reaction AlH(dmap)* → Al(dmap)* + H* on Al/Ni-terminated NiAl(110), dmap: 1-dimethylamino-2-propoxide; harmonic transition-state theory on optB88-vdW//rev-vdW-DF2 (remark: the same calculation in rev-vdW-DF2 missed its lab check on barriers); log10 of the forward rate constant in s⁻¹ (200 °C): 10.7; log10 of the forward rate constant in s⁻¹ (300 °C): 11.3; log10 of the forward rate constant in s⁻¹ (400 °C): 11.7; log10 of the backward rate constant in s⁻¹ (300 °C, per site at unit coverages): 11.5
surface reaction CCH2CH2CCCH2CHC_ads → CCH2CH2C_ads + CCH2CHC_ads over Ir(211); harmonic transition-state theory on RPBE//rev-vdW-DF2; log10 of the forward rate constant in s⁻¹ (200 °C): -4.4; log10 of the forward rate constant in s⁻¹ (300 °C): -1.4; log10 of the forward rate constant in s⁻¹ (400 °C): 0.7; log10 of the backward rate constant in s⁻¹ (300 °C, per site at unit coverages): -1.9